First-principles data

Formula & Space group & Case & Theory & Remark & Energy of substitution [eV] \\
\hline
Y2CoNi3As4 & C222 & Sn substituting for As (site 3 of 3), 1 in 12 & r2SCAN & - & 1.13 \\
davemaoite (CaSiO$_{3}$) & Pm$\bar{3}$m, No. 221 & substitutional antimony impurity at the calcium site, 1 of 8 replaced & HSE06 & doubtful: it includes the strain energy of another functional's geometry & 9.51 \\
BaRh$_{2}$GaAs & I4mm, No. 107 & substitutional bismuth impurity at the arsenic site, 1 of 5 replaced & HSE06 & doubtful: it includes the strain energy of another functional's geometry & 1.40 \\
MoSi2-type Ti$_{2}$Pd & I4/mmm, No. 139 & substitutional iridium impurity at the titanium site, 1 of 18 replaced & r2SCAN & - & -0.28 \\
Si$_{2}$C & Cm, No. 8 & substitutional boron impurity at the carbon site (site 1 of 4), 1 of 12 replaced & r2SCAN & doubtful & -0.74 \\
NbVCu$_{2}$Ge$_{4}$ & P4mm, No. 99 & substitutional tantalum impurity at the vanadium site, 1 of 4 replaced & PBEsol & - & -0.16 \\
4Hb-TaSe$_{2}$ & P6$_{3}$/mmc, No. 194 & substitutional nitrogen impurity at the selenium site (site 1 of 2), 1 of 24 replaced & SCAN+rVV10 & doubtful: it includes the strain energy of another functional's geometry & -0.05 \\
MgTa2O6 & P42/mnm & Co substituting for Mg, 1 in 4 & PBEsol & - & 4.76 \\
Sr$_{3}$V$_{2}$O$_{8}$ & R$\bar{3}$m, No. 166 & substitutional tantalum impurity at the vanadium site, 1 of 4 replaced & r2SCAN & - & -0.31 \\
InGaZnO$_{4}$ & R3m, No. 160 & substitutional iron impurity at the zinc site, 1 of 4 replaced & mBEEF & doubtful: it includes the strain energy of another functional's geometry & 0.92 \\
Sb$_{2}$Se$_{2}$Te & R$\bar{3}$m, No. 166 & substitutional bromine impurity at the tellurium site, 1 of 7 replaced & optB88-vdW & doubtful: it includes the strain energy of another functional's geometry & -0.69 \\
L12 NbIr$_{3}$ & - & substitutional bismuth impurity at the iridium site, 1 of 24 replaced & optPBE-vdW & - & 3.37 \\